Computed values

- CuTi<sub>3</sub> (Pm-3n): WC E<sub>form</sub> -0.07 eV atom⁻¹